Calculated properties

Hf2ZrTiS2Se6 [Cm]
functional: DFT-LDA
electronic DOS in a window of about ±0.4 eV centered on the Fermi energy: 0.195 states/eV per atom

Zr₄CN₃ [P4/mmm], neutral V_Zr center (site 2 of 3), biaxial ε_∥ = +2.4% on (001), 32 atoms/cell
functional: DFT-LDA
electronic DOS in a window of about ±0.4 eV centered on the Fermi energy: 0.260 states/eV per atom

Ga₄TiHf [I4̄m2], neutral V_Hf center, 24 atoms/cell
functional: GGA-PBEsol
electronic DOS in a window of about ±0.4 eV centered on the Fermi energy: 0.384 states/eV per atom

WRuN [P4/nmm]
functional: GGA-PBEsol
electronic DOS in a window of about ±0.4 eV centered on the Fermi energy: 0.670 states/eV per atom

NbTa₂TiC₄ [P2/m], neutral V_Nb center, 32 atoms/cell
functional: rev-vdW-DF2
electronic DOS in a window of about ±0.4 eV centered on the Fermi energy: 0.271 states/eV per atom

Sn2Ge2S4TeSe3, sheet
functional: GGA-PBEsol
electronic DOS in a window of about ±0.4 eV centered on the Fermi energy: 0.177 states/eV per atom

NbZrO₄ [P4̄m2], Ta_Zr center, substituted fraction x = 1/4
functional: DFT-LDA
electronic DOS in a window of about ±0.4 eV centered on the Fermi energy: 0.641 states/eV per atom

hcp Cd [P6₃/mmc], Pb_Cd center, +2% biaxial strain in the (0001) plane, 1/36 doping
functional: r²SCAN+rVV10
electronic DOS in a window of about ±0.4 eV centered on the Fermi energy: 0.368 states/eV per atom

simple cubic Ge, neutral Bᵢ center, 32 atoms/cell
functional: DFT-LDA
electronic DOS in a window of about ±0.4 eV centered on the Fermi energy: 0.428 states/eV per atom

NaTiO2 [R3m], Pb substituting for Ti, 1 in 7
functional: DFT-LDA
electronic DOS in a window of about ±0.4 eV centered on the Fermi energy: 0.432 states/eV per atom

ZrHfCN [P3m1]
functional: vdW-DF
electronic DOS in a window of about ±0.4 eV centered on the Fermi energy: 0.317 states/eV per atom

Ni₇Co₂Mn₃ [P2/m]
functional: r²SCAN
electronic DOS in a window of about ±0.4 eV centered on the Fermi energy: 0.627 states/eV per atom
spin polarization near the Fermi level: -40.99 %
largest atomic spin magnetic moment: 3.548 Bohr magnetons

Hf₂CN [R3̄m], P_C center, P doping level: 12.5%
functional: GGA-PBE
electronic DOS in a window of about ±0.4 eV centered on the Fermi energy: 0.232 states/eV per atom

C15 Zn₂Hf [Fd3̄m]
functional: GGA-PBEsol
remark: doubtful
electronic DOS in a window of about ±0.4 eV centered on the Fermi energy: 0.902 states/eV per atom

Re₂NbTaSi₈ [P1̄]
functional: GGA-PBEsol
electronic DOS in a window of about ±0.4 eV centered on the Fermi energy: 0.213 states/eV per atom

Ta₃W₂ [Fmmm], neutral V_W center, 35 atoms/cell
functional: r²SCAN
electronic DOS in a window of about ±0.4 eV centered on the Fermi energy: 0.914 states/eV per atom

L11 CuPt [R3̄m], Ag_Cu center, Ag doping level: 6.25%
functional: GGA-PBEsol
electronic DOS in a window of about ±0.4 eV centered on the Fermi energy: 0.516 states/eV per atom

NbFeBa₂O₆ [Pmm2]
functional: GGA-PBE
remark: not the ground state
electronic DOS in a window of about ±0.4 eV centered on the Fermi energy: 0.201 states/eV per atom
spin polarization near the Fermi level: -47.42 %
largest atomic spin magnetic moment: 3.454 Bohr magnetons

Hf2TaC3 [C2/m]
functional: GGA-PBE
electronic DOS in a window of about ±0.4 eV centered on the Fermi energy: 0.221 states/eV per atom

Nb₂Mo₂HfC₅ [Imm2]
functional: GGA-PBE
electronic DOS in a window of about ±0.4 eV centered on the Fermi energy: 0.455 states/eV per atom

Cd₂SSe [P4/nmm], Cl_S center, substituted fraction x = 1/8
functional: DFT-LDA
electronic DOS in a window of about ±0.4 eV centered on the Fermi energy: 0.077 states/eV per atom

Ge₅As₃ [Pm3̄m], neutral V_Ge center (next to 6 Ge), 32 atoms/cell
functional: GGA-PBEsol
electronic DOS in a window of about ±0.4 eV centered on the Fermi energy: 0.444 states/eV per atom

collapsed tetragonal Fe₂CaAs₂ [I4/mmm], neutral V_Ca center, 25 atoms/cell
functional: GGA-PBE
electronic DOS in a window of about ±0.4 eV centered on the Fermi energy: 0.684 states/eV per atom

Cu₂STe [P4mm], Sb_S center, Sb doping level: 25%
functional: WC
electronic DOS in a window of about ±0.4 eV centered on the Fermi energy: 0.509 states/eV per atom